| formula | symmetry | system | theory | remark | result |
|---|---|---|---|---|---|
| Mo(110) with adsorbed MoCl5 | - | - | detailed balance with unit sticking on optB88-vdW//rev-vdW-DF2 | the same calculation in rev-vdW-DF2 missed its lab check on binding energies; some starts fell apart, so it may be short-lived | log10 of the desorption rate constant in s⁻¹ at 200 °C -46.8; log10 of the desorption rate constant in s⁻¹ at 300 °C -35.5; log10 of the desorption rate constant in s⁻¹ at 400 °C -27.6 |
| the aqueous cleavage of the Zn-O bond of Zn(OH)(H2O)2-OGa(OH)2(H2O) (a cluster model of an oxide of In, Ga, Zn or Sn, such as IGZO or ITO) by HF with H3O⁺ | - | 3 further explicit waters, etchant at 1 mol/L, its parts already together, a path on which the metal first binds the new group | LC-ωPBE-D3(BJ)/SMD//B3LYP-D4 | this method missed its lab check; the change with temperature is unreliable; the metal has fewer neighbors than in many solids, so may react far more easily than its film; the metal may hold too few waters; ωB97M-V's barriers on metals are below measured ones; forms with a further bridge, which can be much lower, were left out | log10 of the Eyring rate constant per bond (s⁻¹) at 80 °C and 1 M preassociated etchant 8.8 |
| NiSi2 | Fm-3m, #225 | vacancy on the nickel sublattice (VNi) | r²SCAN | this method missed its lab check on diffusion in compounds; which defect holds an off-stoichiometry is unsure | E_a of diffusion including the defect formation energy, stoichiometric compound at 300 °C 2.86 eV |
| o-HfO2 | Pca21, #29 | hydrogen–nitrogen defect pair (H(i)–N(O)), charge -2, at a 4-fold site of O, C1 symmetry, local vibrational mode: the highest of 3 | r²SCAN | - | H→D isotope shift of the defect's harmonic vibrational frequency -442.7 cm^-1; H/D wavenumber ratio in the harmonic approximation on deuteration of the defect 1.399 |